## hafnium diselenide, isolated sheet, two layers, turned 180°, Se over Se
DFT-LDA results
VBM depth below vacuum: 6.4 eV

## Hf2N2IBr, isolated sheet, two layers, parallel, I over Br
AM05 results
remark: doubtful
VBM depth below vacuum: 5.2 eV

## tungsten diselenide, isolated sheet, two layers, turned 180°, Se over a hollow
r2SCAN+rVV10 results
VBM depth below vacuum: 5.3 eV

## ZrSeTe, sheet, two layers, parallel, Te over Se
DFT-LDA results
remark: doubtful: the smearing may have much effect on the result
VBM depth below vacuum: 5.6 eV